According to r2SCAN, the Y₂NbRu₂ (001) surface in Immm (top layer Y, then NbRu₂) has an outward relaxation of surface Y atoms relative to the slab center of -0.24 Å.
At the r2SCAN level, the (001) surface of AuGeP in C2 (ending in Ge over Au) shows a direction-averaged surface stress (tensile positive) of 0.3 N/m.
At the r2SCAN with HSE06 band edges level, Ti on Al's site in sillimanite (Al2SiO5) in Pnma (site 4c at 0.15 0.25 0.36) shows a spectral width of the emission at T = 300 K (h⁺ capture, initial q = 0) of 0.87 eV.
According to HSE06, a pair made of a Li dopant on a Ga site and a Zr dopant on a Ga site in monoclinic Ga₂O₃ has an association energy (positive means attraction) for (Li_Ga-Zr_Ga)⁺² from Li_Ga⁺¹ + Zr_Ga⁺¹ of -0.17 eV, an association energy (positive means attraction) for (Li_Ga-Zr_Ga)⁺¹ from Li_Ga⁰ + Zr_Ga⁺¹ of 0.21 eV, an association energy (positive means attraction) for (Li_Ga-Zr_Ga)⁰ from Li_Ga⁻¹ + Zr_Ga⁺¹ of 0.77 eV and an association energy (positive means attraction) for (Li_Ga-Zr_Ga)⁻¹ from Li_Ga⁻² + Zr_Ga⁺¹ of 1.19 eV.
According to r2SCAN+rVV10, the Ge₅Te₄Se (107) surface in I4/mmm (top layer a half layer of Ge, then Te and Ge) has a direction-averaged surface stress (tensile positive) of 0.6 N/m.
According to r2SCAN with HSE06 band edges, a N dopant on an O site in GaVO₄ in Cmcm (8g site at (0.23, 0.98, 0.25), under growth conditions most favorable to the defect) (remark: further charges may be stable) has a defect formation energy of the 0 charge state for E_F at the valence band edge of 3.97 eV and a defect formation energy of the -1 charge state for E_F at the valence band edge of 6.27 eV.
According to r2SCAN, chromium dissolved at low concentration in Ru₅Si₃ in Pbam (remark: it replaces Si) has a heat of solution ΔH_sol at the solubility limit of 0.31 eV and a volume difference relative to the pure host of 0.2 Å³ per solute atom.
At the r2SCAN level, the W₃NiB₃ (001) surface in Cmcm (top layer Ni, then WB and, on the other side, top layer WB, then WB and WB) shows an average surface energy of 3.61 J/m2 and an average isotropic surface stress (positive = tensile) of 3.6 N/m.